According to optB88-vdW//rev-vdW-DF2, the reaction AlH2(dmap)* → AlH(dmap)* + H* on Al-terminated NiAl(100) (dmap: 1-dimethylamino-2-propoxide) (remark: the same calculation in rev-vdW-DF2 missed its lab check) has a forward barrier Ea,fwd, referenced to the adsorbed reactant of 0.54 eV and a TS energy vs. gas-phase reactant of -2.75 eV.

According to LAK on r2SCAN geometries, an O atom (bonded to 2 In and 1 Ga; 3.30 Å from the defect) at an O vacancy with one H 4.1 Å away (charge -1; as H on metal; the missing O was bonded to 2 Ga and 1 Zn; the metals nearest to the vacant site are In at 2.0 Å, In at 2.1 Å, In at 2.4 Å, Ga at 2.8 Å and Ga at 3.5 Å) in amorphous form of InGaZnO₄ (remark: such values missed their lab check; a learned potential made the glass; it may ionize in a larger cell; metals trap two of the electrons, and in HSE06 such forms are almost never as stable as charge +1) has a C_Q (e²qQ/h) of ¹⁷O of 4.87 MHz.

According to r2SCAN ΔSCF on r2SCAN+rVV10 geometries, a C atom (in C4H10GaO; bonded to 2 H, O and C) of the adsorbed product of the step O-GaEt2* + N2O → O-GaEt(OEt)* + N2 (earlier: GaEt3 binds at O-H and loses Et as C2H6) on hydroxylated β-Ga₂O₃(010) surface with 5.8 terminal and 5.8 bridging OH groups per nm² (coverage 0.73 per nm²) (remark: its lab check passed, but had no case like this; the product may have lower forms) has a C 1s BE (vs. E_vac of the adsorbate-free surface, one-point calibration to experiment) of 291.33 eV.

According to r2SCAN-D4//ωB97X-D3(BJ), the gas-phase abstraction WBr5 + GeH3 → WBr4 + GeH3Br (remark: the same calculation in ωB97M-V missed its lab check on transition metals' reaction enthalpies; strong spin-orbit coupling is left out) has a ΔHr(T = 298 K) of -152.4 kJ mol⁻¹.

At the DFT-r2SCAN level, a Zn atom (bonded to 4 O; 3.59 Å from the defect) at an O vacancy with one H 2.9 Å away (charge -1; as H on metal; the missing O was bonded to 2 Ga and 1 Zn; the metals nearest to the vacant site are In at 2.1 Å, In at 2.1 Å, Zn at 2.2 Å, Zn at 3.3 Å and Ga at 3.4 Å) in amorphous In-Ga-Zn oxide (In:Ga:Zn = 2:1:2) (remark: not checked against measurements; a learned potential made the glass; it may ionize in a larger cell; metals trap two of the electrons, and in HSE06 such forms are almost never as stable as charge +1; includes a lasting rearrangement of the glass; without the cell's charged background, about 0.2 eV higher per unit of positive charge; with the core hole its sign may differ) shows a Zn 1s XPS binding energy shift (initial-state approximation) referenced to the mean of all Zn sites in the defect-free film of 0.73 eV and an initial-state Zn 1s core-level binding energy shift relative to the same atom in the defect-free structure of 0.53 eV.

At the rev-vdW-DF2 level, SiH₃Cl adsorbed on the Ni/Si-terminated (111) surface of NiSi precovered with 1.3 iPr-amd per nm² (1.54 nm² cell, iPr-amd: N,N'-diisopropylacetamidinate) (remark: an adsorbed state may be short-lived) shows a Si–H bond length in the adsorbate of 1.49 angstrom and a Si–Cl bond length in the adsorbate of 2.10 angstrom.

According to rev-vdW-DF2, an ordered monolayer of the carboxylic acid C7HF5O2 (R-COOH → RCOO* + H*, R = pentafluorophenyl, H* on a surface anion) on clean rutile TiO₂ (110) surface (3.49 molecules per nm², 2 per cell) (remark: not checked against measurements; sensitive to the slab's thickness) has an energy change per molecule on reaction of the gas with the uncoated surface (negative if energy is released) of -2.00 eV and a ΔE_rxn per unit area (vs uncoated surface + gas, negative if exothermic) of -7.0 eV/nm².

At the DFT-r2SCAN level, H interstitial defect in amorphous SnO₂ (charge -1, with H bonded to Sn at 1.71 Å, and 2.36 Å from the nearest O) (remark: a learned potential made the glass; this method's wavenumbers just missed their lab check) shows a highest hydrogen mode frequency, harmonic of 1916 cm-1 and a Bader charge of H of -0.32 e.

At the DFT-r2SCAN level, an O atom (bonded to 2 In and 2 Zn at 1.94 to 2.41 Å) in non-crystalline In-Zn oxide of metal composition In:Zn = 1:2 (defect-free, quenched sample 4) (remark: such values missed their lab check; a learned potential made the glass) shows a C_Q (e²qQ/h) of ¹⁷O of -2.46 MHz and a ηQ of 0.62.

According to DFT-r2SCAN, a Ga atom (bonded to 5 O; 2.95 Å from the defect) at interstitial H (charge -1; as H on metal; nearest metals Zn at 1.6 Å, In at 1.9 Å, Zn at 2.4 Å, Zn at 2.5 Å and Ga at 2.9 Å) in amorphous indium gallium zinc oxide with an atomic ratio of In:Ga:Zn = 2:1:3 (remark: such values missed their lab check; a learned potential made the glass; usually not the lowest form at this charge) has a nuclear quadrupole coupling constant C_Q of ⁷¹Ga of 17.5 MHz and a ηQ of 0.17.

At the CCSD(T)//ωB97X-D3(BJ) level, the gas-phase dissociative electron attachment e⁻ + MgH(NEt2) → MgH + NEt2⁻ (remark: not checked against measurements) shows a 0 K thermochemical threshold energy of 2.43 eV.

According to DFT-HSE06, a missing O atom near the Si(001) interface with nitrided SiO₂ (2.7 Å into the amorphous SiO2 from interface 1, at a site bonded to 2 Si, Fermi level at the VBM of Si, against O2 molecules) (remark: one site in one model; not checked against measurements) has a defect formation energy E_f for q = +2 of 8.00 eV, a defect formation energy E_f for q = +1 of 6.78 eV and a defect formation energy E_f for q = 0 of 5.19 eV.

According to DFT-HSE06, a Si atom (bonded to 4 N at 1.70 to 1.89 Å; 2.8 Å from the defect's centre; 2.2 Å into the amorphous Si3N4 from the interface at the Ga face (0001) of GaN) at an N dangling bond (backed by two Si) (charge 0; spin moment 1 μB; 3.3 Å into the amorphous Si3N4 from the interface at the Ga face (0001) of GaN) in a stack of Si₃N₄ on the polar planes of GaN (remark: one small model of the interface) has a q_IAO(Si) in the ground state of 1.48 e.

At the r2SCAN+rVV10 level, a bilayer of GaSe-type GaInS2 (S-Ga-In-S from the bottom) on ZrS2 sliding from AbC AccA to AbC BaaB stacking (sites lettered from the bottom, anions in capitals, strained to a common lattice) (remark: not checked against measurements) shows an interlayer binding energy (in AbC AccA stacking) of 15.92 meV/Å², a sliding barrier per unit cell out of AbC AccA stacking of 19.33 meV per unit cell, an area-normalised sliding barrier out of AbC AccA stacking of 1.636 meV/Å^2 and a sliding barrier height leaving AbC BaaB stacking of 8.73 meV per unit cell.

According to RPBE, Cl at the coincidence boundary between Ru (0001) and WC-prototype TaN (0001) terminated by N (one solute atom per 1.01 nm², matched at 16:13 surface cells, rotated by 13.9°, TaN strained by 2.2% and 2.2%) (remark: the same calculation in r2SCAN missed its lab check; an idealized interface, with no sites tried inside the TaN; the fracture surfaces are metastable) has a Rice-Wang embrittlement energy per solute atom, signed negative for embrittlers and positive for cohesion enhancers, solute ending up on the TaN fracture surface of -5.18 eV.

At the PBEsol ΔSCF on HSE06 geometries level, an O atom (bonded to 2 Si at 1.62 to 1.69 Å with an angle of 158°; 2.4 Å from the defect's centre; 2.2 Å into the amorphous SiO2 from the SiO2/Hf0.5Zr0.5O2 interface nearest the channel's lower face) at an O vacancy (charge 0; 0.1 Å into the amorphous Hf0.5Zr0.5O2 from the SiO2/Hf0.5Zr0.5O2 interface nearest the channel's lower face) in a stack of (001) silicon with Hf₀.₅Zr₀.₅O₂ over an interlayer of SiO₂ (remark: atoms' shifts narrowly missed their lab check; one small model of the interface) shows a defect-induced shift in the O 1s binding energy of the same atom of -0.72 eV, an initial-state term of ΔEB(O 1s) relative to the same atom in the defect-free model of -0.35 eV and a core-hole screening contribution to the O 1s shift with respect to the same atom in the absence of the defect of -0.37 eV.